When C12H26N6O8 (space group P-1) is calculated with r2SCAN+rVV10, the elastic constant (C24) is -17.3 GPa, the elastic constant (C25) is 11.3 GPa, the elastic constant (C26) is 4.7 GPa, the elastic constant (C34) is -14.0 GPa, the elastic constant (C35) is 22.0 GPa and the elastic constant (C36) is -4.7 GPa.

We ran r2SCAN meta-GGA on orthorhombic Ca₂YZn₃ (space group Cmmm) and found that its elastic constant (C11) is 91.7 GPa, its elastic constant (C12) is 11.9 GPa, its elastic constant (C13) is 29.5 GPa, its elastic constant (C22) is 91.5 GPa, its elastic constant (C23) is 28.5 GPa and its elastic constant (C33) is 77.5 GPa.